Calculated properties

## OH-terminated α-cristobalite SiO2(101) bearing 4.9 single Si–OH groups per square nanometer, O atom (in C6H18N3O3Zr; bonded to 2 O; accepting an H bond from O) of the adsorbed product of the step O-Zr(NMe2)3* + O3 → O-Zr(NMe2)2(NMeCH2-OOOH)* (earlier: Zr(NMe2)4 binds at O-H and loses NMe2 as HNMe2), coverage 0.61 per nm²
r2SCAN ΔSCF on r2SCAN+rVV10 geometries results
remark: its lab check passed, but had no case like this; the product may have lower forms; less sure, as electrons probably drifted into a level that the hole pulls down
BE(O 1s) relative to E_vac of the surface prior to adsorption (single-line experimental calibration): 540.50 eV
O 1s BE shift from the substrate signal: 2.53 eV
O 1s final-state shift vs. the substrate line: -0.78 eV

## hydroxylated monoclinic ZrO2(-111), with 4.5 bridging OH per nm², surface O atom (bonded to 3 Zr, and to Ti of the adsorbate; 0.7 Å below the adsorbate-free surface's top heavy atom) beside intact adsorbed TiCl4, coverage 0.75 per nm²
r2SCAN ΔSCF on r2SCAN+rVV10 geometries results
remark: its lab check passed, but had no case like this; a bond of the surface opens
BE(O 1s) relative to E_vac of the surface prior to adsorption (single-line experimental calibration): 535.00 eV
O 1s BE shift from the substrate signal: 0.34 eV
O 1s initial-state shift vs. the substrate line: 0.54 eV
O 1s final-state shift vs. the substrate line: -0.20 eV

## threefold-coordinated Si atom bonded to two Si and one O, close to the HfO2/Si(001) interface, 0.6 Å into the Si from interface 2, the lower (001) face of Si against HfO2, total charge 0, reaction: Si• + HF → Si-F + H
HISS results
remark: one path at one site in one model; not checked against measurements
reaction energy at infinite separation of reactants and products: -0.34 eV

## 4H-SiC (space group P63mc), Al on Si's site next to B on Si's site, 4H polytype, charge -1, spin 1/2, on the hexagonal site of Si and the quasi-cubic site of Si, about Cs symmetry, nucleus: Si with 4 C at 1.85 to 1.90 Å, 1.86 Å from the atom with the most spin, mean of 2 alike
PBEsol on HSE06 geometries results
atomic spin population (Voronoi partitioning): 0.010 electrons

## amorphous Si2N2O terminated with 1.7 NH2, 3.4 OH and 3.4 NH per nm², Hf atom (bonded to 4 F, and to 2 N of the surface) of intact adsorbed HfF4, coverage 0.85 per nm²
HSE06 ΔSCF on r2SCAN+rVV10 geometries results
remark: its lab check passed, but had no case like this; one small patch, and a learned potential made the glass; the surface is metastable, as it has a lower form; its calibration, in a metal, may not carry over; less sure for a transition metal in a compound
BE(Hf 4f7/2) relative to E_vac of the surface prior to adsorption (single-line experimental calibration): 22.29 eV

## RhAl (space group Pm-3m), Ta migration by the vacancy mechanism, on Al's site, paired with a vacancy of Al
r2SCAN meta-GGA results
Bader atomic charge of tantalum in the transition-state configuration: 1.52 e
local magnetic moment on Ta in the transition state: 0 Bohr magnetons
saddle-point relaxation volume: 6.4 Å³
minimum Ta-Rh distance at the transition state: 2.34 Å

## pristine (101) facet of anatase TiO2, surface Ti atom (bonded to 4 O, and to 2 F of the adsorbate; 0.8 Å below the adsorbate-free surface's top heavy atom) beside reacted NF3 (split into NO (with O from the slab, with no bond to the surface) and 3 × F (on Ti)), coverage 0.86 per nm²
r2SCAN+rVV10 results
remark: other products may be lower
minimum Ti–O bond length: 1.87 Å
maximum Ti–O bond length: 1.97 Å
shortest surface–adsorbate Ti–F distance: 1.95 Å
maximum Ti–F bond distance to the adsorbate: 2.12 Å

## CH3OH adsorbed on Ir(111) precovered with 7.8 CO per nm², 1.03 nm² cell
rev-vdW-DF2 results
remark: the layer rearranges into a higher form than its reference, and a lower one may exist
net Bader charge of the adsorbate: 0.11 e
ΔWF on adsorption: -0.50 eV
highest-frequency harmonic mode of the adsorbate: 3596 cm⁻¹

## reaction Ru(cymene)(tmm)* → Ru(cymene)* + tmm* on Ru(0001) precovered with 7.5 O per nm², 1.59 nm² cell, cymene: p-cymene, tmm: trimethylenemethane
rev-vdW-DF2 results
remark: this method missed its lab check on clean surfaces' barriers; the clean surface's value is doubtful; only an estimate, as no saddle converged; it binds differently on the clean surface
TS energy shift, covered minus clean surface, gas-referenced: -0.89 eV

## hexagonal La2O3(0001) hydroxylated to 10.0 OH groups/nm², Cl atom (in CH3AlCl; bonded to Al, and to La of the surface; accepting 2 H bonds from O) of the adsorbed product of the step O-H* + AlMe2Cl → O-AlMeCl* + CH4, coverage 0.83 per nm²
PBEsol ΔSCF on r2SCAN+rVV10 geometries results
remark: not checked against measurements; one of several forms of this termination; the surface is metastable, as it has a lower form; the product may have lower forms; a little less sure, as it converged slowly
Cl 2p3/2 chemical shift referenced to Cl bonded to Al in gas-phase DMAC (dimethylaluminum chloride): -2.40 eV

## Fe (space group Im-3m), Cl trapped at a vacancy, ferromagnetic, Cl next to 14 Fe
RPBE results
net Bader charge of chlorine: -0.71 e
Cl Bader volume: 14.9 Å³
Cl site moment, m(Cl): 0.12 Bohr magnetons
Δμ_tot relative to the defect-free crystal: -0.1 Bohr magnetons

## Ru-site Au in amorphous Ru72B28, mean over sites
PBEsol on r2SCAN geometries results
remark: not checked against measurements; a learned potential made the glass; some hops differ from the host atom's; sites were chosen for an easy hop of the host's atom
E_bind to an adjacent Ru vacancy (> 0 for attraction): 0.47 eV

## CNH* → NH* + C* step on the Si-terminated (210) surface of HfSi (axes b < c < a)
harmonic transition-state theory on r2SCAN+rVV10//rev-vdW-DF2 results
remark: the same calculation in rev-vdW-DF2 missed its lab check on barriers; the surface itself rearranges; a much lower path may exist
decadic logarithm of the forward rate coefficient in s⁻¹ at 200 °C: -0.6
decadic logarithm of the forward rate coefficient in s⁻¹ at 300 °C: 1.8
decadic logarithm of the forward rate coefficient in s⁻¹ at 400 °C: 3.5
common logarithm of the rate constant of the back reaction in s⁻¹ per site, at 300 °C and unit coverages: -4.2

## columbium (Nb) (space group Im-3m, cubic), W solute substituting for Nb at the edge dislocation with Burgers vector 1/2⟨111⟩, Burgers vector 1/2⟨111⟩, line along ⟨112⟩, glide plane (110), one defect per 8.0 Å of line
DFT (PBEsol) results
distance between W and its closest neighboring atom in the bulk: 2.80 Å
Löwdin partial charge of W in bulk material: 0.12 e

## unpassivated Ta(110) surface, reaction NMe2* → MeN=CH2* + H* (ligand's decomposition on a metal; following HNMe2 → NMe2* + H), 1.23 nm² cell
RPBE//r2SCAN+rVV10 results
remark: not checked against measurements; other bonds change too; the starting surface has a lower form
net energy change on reaction, ΔE: -2.42 eV

## amorphous HfO2 between TaN(001) electrodes with 4.8 more O per nm², Hf atom (bonded to 5 O at 2.03 to 2.29 Å and 1 N at 2.14 Å; bonded to the added N; 3.0 Å into the amorphous HfO2 from the electrode's outer plane) at N on O's site (2.1 Å into the amorphous HfO2 from the electrode's outer plane) in a stack
r2SCAN ΔSCF results
remark: atoms' shifts narrowly missed their lab check; one small model of the interface; the stack has a lower, rebuilt form; includes a wider rearrangement of the stack; without the defect, a final state screened by an electron from the metal, up to 1 eV under the poorly screened one; the frozen core made Hf's shifts 21% too large in test molecules
EB(Hf 4f, with defect) − EB(Hf 4f, same atom without defect): -0.39 eV

## SiF2N(CH3)2 adsorbed on Ti5Si3(0001) exposing both Si and Ti atoms
rev-vdW-DF2 results
remark: the program warned about an electronic state
shortest N-Ti distance (adsorbate N, surface Ti): 2.30 Å
shortest Si-Ti distance (adsorbate Si, surface Ti): 2.60 Å
shortest F-Ti distance (adsorbate F, surface Ti): 2.32 Å
longest C–N bond in the adsorbed species: 1.49 Å
nitrogen–silicon bond length in the adsorbate: 1.80 Å
longest Si–F bond in the adsorbed species: 1.68 Å

## Ce-doped MgZnO2 (Pmc2₁), 12.5% Ce_Mg, 2.6×10²¹ cm⁻³, ordered alloy, periodic array of neutral dopants, at the undoped r2SCAN lattice, no spin-orbit coupling
HSE06 on r2SCAN geometries results
remark: not checked against measurements; unreliable, as the coarse k-mesh may polarize the carriers falsely
VB edge exchange splitting (minority spin minus majority spin): 0.000 eV
CBM spin splitting (minority − majority): 0.025 eV

## hafnium zirconate (HfZrO4) (space group Pc, monoclinic), S atom occupying an O lattice site (S_O), on the O site with 2 Hf + 1 Zr neighbours at a mean 2.11 Å, net spin 0 μB at charge +2 and 1 μB at charge +1, in a metastable form at charge +1
r2SCAN meta-GGA results
remark: one charge is never the lowest (negative U); this method missed its lab check
transition level ε(1+/2+) measured from the VBM: 1.42 eV
transition level ε(1+/2+) measured down from the CBM: 3.05 eV

## sequential thermal exposure of Ni/Si-terminated NiSi(010) (axes b < a < c) to NiCl2 and then Si3H8 for NiSi ALD, doses: 10 Pa for 2 s then 100 Pa for 10 s, with 5 s purges
a mean-field microkinetic model on optB88-vdW//rev-vdW-DF2 (worse than guessing on published processes) results
remark: this model missed its lab check; growth may be false or begin too cold, as the functionals may put it too far downhill; growth from the precursor alone may be false; some by-products' volatility is assumed; saturation is unsure, as dense layers rebuild the surface; unlimited, CVD-like growth from an endless supply of gas, off the film's composition, with solid NiCl2 favoured; the amount may depend on the film's assumed reach
net Ni deposition per ALD cycle at 300 °C: 36 atoms/nm²
net Si deposition per ALD cycle at 300 °C: 73 atoms/nm²

## *CH2CCH2 → *CH2CCH + *H over Co(0001)
r2SCAN+rVV10//rev-vdW-DF2 results
remark: the same calculation in rev-vdW-DF2 missed its lab check; the program warned about an electronic state; the saddle is mainly another motion than the bond's breaking
energy barrier for the surface reaction from the adsorbed initial state: 0.19 eV

## Ca-doped polar orthorhombic HfO2 (Pca2₁) with Ca on 6.25% of cation sites and charge-compensating vacancies on 3.12% of O sites, (111) film at 0% biaxial strain, one quasi-random Hf30Ca2O62 cell, lowest unconstrained path found for polarization reversal in 32 formula units
r2SCAN+rVV10 results
remark: not checked against measurements
energy barrier for polarization reversal: 28.0 meV per formula unit

## ethyl mercaptan adsorbed on the clean (0001) surface of rhenium, coverage 0.95 per nm², reacted: split into C2H5S (on Re) and H (on Re), 1 S-H bond opened
r2SCAN+rVV10 results
remark: this method missed its lab check; other products may be lower
adsorption energy of the reacted state relative to the gas-phase molecule (negative if exothermic): -3.24 eV

## In-Ga-O in the amorphous phase (In:Ga at. ratio 1:5), O atom (bonded to 1 In and 2 Ga at 1.86 to 2.11 Å) (the higher in coupling of 2 such), defect-free, quenched sample 4
HSE06 on r2SCAN geometries results
remark: such values missed their lab check; a learned potential made the glass
¹⁷O quadrupole coupling constant (C_Q): 5.12 MHz

## monoclinic (P21/c) ZrO2 with Al on 12.5% of the cation sites and compensating vacancies on 3.12% of the O sites, clamped to the polar phase's (111) plane at +2% biaxial strain, in its own lowest orientation, one quasi-random Zr28Al4O62 cell
DFT (PBEsol) results
remark: not checked against measurements
mean static dielectric constant at fixed strain: 21.3
static relative permittivity perpendicular to the film plane, strain held fixed, long axis inclined about 55° and twofold axis about 55° to the normal, the normal within the obtuse monoclinic angle: 22.1
mean optical dielectric constant: 5.22
minimum principal value of the static relative permittivity tensor at fixed strain: 17.7
intermediate principal component of the static permittivity tensor (clamped): 22.3
largest principal low-frequency dielectric constant, clamped (fixed strain): 24.0

## parallel-plate capacitor of wurtzite-type Al0.67Sc0.33N(0001) with both Mo(110) plates grounded, 8 cation planes thick, ordered alloy with zigzag chains of the rarer cation, bcc Mo strained to fit the film, abrupt single-domain model, with 1 N removed and 1 O added for each outermost cation at its top interface
RPBE on r2SCAN+rVV10 geometries results
remark: not checked against measurements
difference in average electron barrier height of the two interfaces (polarization up minus down): -0.34 eV
Eup − E_down per unit area: -0.70 J m⁻²

## a-In–Ga–Zn–O with cation ratio In:Ga:Zn = 3:2:1, O atom (neighbours In at 2.13 Å (which has 5 O), In at 2.29 Å (5 O), In at 2.32 Å (6 O), In at 2.33 Å (5 O); 2.4 Å from the defect) at an O vacancy (charge 0; the missing O was bonded to 3 In; nearest metals In at 1.9 Å, In at 1.9 Å, In at 2.5 Å, In at 3.0 Å and Ga at 3.4 Å)
r2SCAN ΔSCF results
remark: not checked against measurements; a learned potential made the glass
O 1s core-level binding energy shift relative to the O average in the defect-free film: -0.10 eV

## sixfold-coordinated site on the α-AlF3 (01-12) surface, ligand transfer F* + SnCl4 → Cl* + SnFCl3, which hands Cl to a top Al atom (originally bonded to 6 F), 1.92 nm² cell
rev-vdW-DF2//r2SCAN+rVV10 results
remark: r2SCAN+rVV10 missed its lab check on barriers; a higher saddle may lie on the way; a lower path may exist; the saddle may be that of another motion
activation barrier relative to the adsorbed state: 1.10 eV
ΔETS (relative to the separated reactants): -0.01 eV
energy barrier of the back reaction from the adsorbed products: 0.99 eV
highest overall barrier between any state and a later state, with the desorption step counted: 1.78 eV

## H2O2/wz-ZnO(10-10) (clean), coverage 0.75 per nm², intact
r2SCAN+rVV10 results
surface distortion energy: 0.61 eV
adsorbate deformation energy: 0.53 eV
adsorbate-surface interaction energy E_int at the adsorbed geometry: -2.73 eV
adsorption energy contribution from nonlocal vdW correlation: -0.19 eV
change in zero-point energy upon adsorption: 0.04 eV
largest harmonic wavenumber of the adsorbed species: 2582 cm⁻¹

## hydroxylated α-Al2O3(0001) with 15.3 bridging OH per nm², reaction O-H* + BMe3 → O-BMe2* + CH4 (first ligand exchange), 1.37 nm² cell
RPBE//r2SCAN+rVV10 results
remark: r2SCAN+rVV10 missed its lab check on barriers
energy barrier relative to the adsorbed reactants: 1.78 eV
ΔETS (vs. separated reactants): 2.10 eV
back-reaction barrier from the surface-bound products: 2.60 eV
overall barrier height including desorption, max(Ej − Ei) over all states i and later states j: 2.10 eV

## β-ZrF4(-111), reaction Zr* + 4 F* + 4 C2H6(g) → Zr vacancy + Zr(C2H5)4(g) + 4 HF(g) at a top Zr atom (originally bonded to 6 F), 1.80 nm² cell
RPBE//r2SCAN+rVV10 results
remark: r2SCAN+rVV10 missed its lab check on which materials etch
ΔE_overall per atom removed: 10.87 eV

## platinum dialuminide (PtAl2) (space group Fm-3m, cubic), unsupported (100) film with a thickness of 0.79 nm, made, 5 atomic layers, both faces Al-terminated, 300 K, current along [011]
PBEsol on rescaled r2SCAN geometries results
remark: not checked against measurements
ballistic electrical conductance per unit transverse length: 7.80 G₀/nm
ballistic conductance per unit cross-sectional area: 0.768 ×10¹⁵ S/m²
bulk-normalized ballistic conductance per area: 0.864
conductivity ratio σ/σ_bulk assuming equal, constant relaxation times: 0.797